First-principles data

We ran DFT (LDA) on 3C-SiC (space group F-43m) and found that its relative energy vs. the R3m polymorph is 0.06 meV/atom.
When BaTiO₃ (space group Amm2) is calculated with rigid-ion Morse (force field), the relative energy vs. the R3m polymorph is 0.00 meV/atom.
We ran PET-MAD-S 1.6 (machine-learned potential) on SiSn (space group P6₃mc) (initially P63mc, polymorph 1) and found that its relative energy vs. the R3m polymorph is 0.46 meV/atom.